First-principles data

Within r2SCAN, TiCrAu10 (space group Pmmm) (1 + 1 superlattice) is found to have a density of 16.56 g/cm³, a mean distance to the nearest neighbour of 2.848 Å, a lattice constant a of 4.004 Å, a lattice constant b of 4.168 Å, a lattice constant c of 12.44 Å and a mean distance from Cr to its 12 nearest neighbours of 2.883 Å.